[PBEsol on HSE06 geometries] MgO (Fm-3m), F on O's site next to Ti on Mg's site, charge +1, spin 1, about C4v symmetry, nucleus: O with 5 Mg at 2.05 to 2.11 Å and 1 Ti at 2.16 Å, 2.16 Å from the atom with the most spin: isotropic part of the ¹⁷O hyperfine tensor = 2.29 MHz, electron–nuclear dipolar coupling constant T for ¹⁷O (A∥ = A_iso + 2T) = 2.16 MHz, ¹⁷O nuclear quadrupole coupling e²Qq/h = -0.68 MHz, net unpaired spin inside the atomic Voronoi polyhedron = 0.065 electrons
[r2SCAN on HSE06 geometries] β-Ga2O3 (C2/m), Fe on Ga's site next to Li on Ga's site, charge -1, spin 2, on the Ga site with 4 O at a mean 1.84 Å and the Ga site with 6 O at a mean 2.00 Å, about C1 symmetry, nucleus: O with 3 Ga at 1.88 to 2.09 Å and 1 Fe at 2.01 Å, 2.01 Å from the atom with the most spin (remark: in a test radical the isotropic part was over 25% off the all-electron value): isotropic part of the ¹⁷O hyperfine tensor = -10.7 MHz, electron–nuclear dipolar coupling constant T for ¹⁷O (A∥ = A_iso + 2T) = -2.22 MHz